Computed values

InGaZnO₄ in the amorphous state, Ga atom (bonded to 4 O at 1.83 to 1.86 Å), sample 4, generated by quenching, no defect introduced by HSE06 on r2SCAN geometries (remark: such values missed their lab check; a learned potential made the glass) => quadrupole coupling C_Q of ⁷¹Ga 20.5 MHz
amorphous SiO₂ film surface with an areal OH density of 4.1/nm², reaction O-H* + MoCl5 → O-MoCl4* + HCl at a full inhibitor layer of benzotriazole (bound by benzotriazole + OH* → C6H4N3* + H2O; 2.1 per nm²), less one molecule per cell,, 1.45 nm² supercell, gas pressure 10 Pa by transition-state theory on HSE06-D3(BJ)//r2SCAN+rVV10 (remark: not checked against measurements; one patch of a glass that a learned potential made; the reference layer relaxed to a lower form; the slab has a lower form; with estimated vibrations) => Arrhenius activation energy of the reaction from the adsorbed state (400 °C) 0.84 eV, log10 of the rate constant of the reaction from the adsorbed state in s⁻¹ (400 °C) 6.9, log10 of the reverse rate constant in s⁻¹ (400 °C) 10.4, log10 of the reaction probability per collision (400 °C) -3.5